Simulation summary

With optB88-vdW//rev-vdW-DF2, we obtain for the dissociation of adsorbed HCOOH into adsorbed CHOH and O on Rh(111) with 1.9 preadsorbed Cp ligands per nm² (1.57 nm² of surface per periodic cell) (remark: the same calculation in rev-vdW-DF2 missed its lab check on clean surfaces' barriers; the clean surface's cell may differ in width) an energy of the transition state less that on the clean surface, both relative to the gas of -0.09 eV.